Computed values

BaMgAsH (space group P4/nmm) by HSE → volume 23 Å³ per atom
Al4 Co2 Cu1 (space group I4/mmm) by r2SCAN+rVV10 → volume 13 Å³ per atom
Al1 N1 Zr3 (space group Cmcm) by r2SCAN+D3(BJ) → volume 17 Å³ per atom
Pb2Bi2S5 (space group P-3m1), P-3m1 order with 0% unlike pairs by rev-vdW-DF2 → volume 26 Å³ per atom